[r2SCAN+rVV10] orthorhombic ZrGeTeSe3 (Cmc21): CBM effective mass = 0.75 m_e
[r2SCAN+rVV10] rhombohedral CdAg2Cs2Cl6 (R-3m): CBM effective mass = 0.31 m_e
[r2SCAN] Nd3MnGaS7 (P63): modulus of elasticity in shear = 31.9 GPa, Young's modulus = 81.6 GPa, Poisson's ratio = 0.28, crystal density = 4.86 g cm⁻³, bulk modulus −V(∂P/∂V) = 60.5 GPa, universal anisotropy index A^U = 0.71
[r2SCAN+U] tetragonal BaCuCm2O5 (P4/mbm): minimum Cu–O interatomic distance = 1.94 Å, minimum Cm–O interatomic distance = 2.30 Å, minimum Ba–O interatomic distance = 2.91 Å
[r2SCAN] orthorhombic Tm2SrS4 (Pnma): C44 = 45.1 GPa, C55 = 30.2 GPa, C66 = 34.5 GPa
[r2SCAN] orthorhombic CuNiCa (Imma): bare Drude plasma energy = 3.61 eV, smallest principal Drude plasma energy ħω_p = 3.34 eV, ħω of the lowest plasmon = 10.34 eV, negative of the ratio of the real to the imaginary part of the permittivity at 633 nm = 0.53, total solar absorptance of an opaque surface = 36 %, visible light transmission (VLT) through a 10 nm film = 29 %
[r2SCAN] MnPt3Ga2 (C2/m): ρλ along the worst axis = 43.5 ×10⁻¹⁶ Ω m²
[r2SCAN+rVV10] C3H4N2S (Pbca): energy above hull (E_hull) = 178 meV/atom, atomisation energy per atom = 4.56 eV atom⁻¹, crystal density = 1.62 g cm⁻³